DFT results

C14H11IN2S (space group #2) | r²SCAN+rVV10 | absolute value of the nuclear quadrupole coupling constant of iodine 1845 MHz | highest-frequency I NQR line 553 MHz
Ho4PdGa12 (space group #229) | r²SCAN | ΔE_f -0.6 eV/atom